BaSrCa2Ag2 in Amm2, 1 + 1 superlattice
functional: r²SCAN
Ba–neighbour distance averaged over the 14 closest atoms: 3.838 Å